{"formula": "Co", "sg": "No. 194", "case": "interstitial fluorine at the prism-plane ⟨a⟩-type edge dislocation, 1/3⟨11-20⟩(1-100) slip system, line direction ξ = [0001], 1 defect per 8.2 Å of line length", "xc": "RPBE", "remark": "an electronic state is unsure", "Löwdin charge of F in the bulk [e]": -0.57}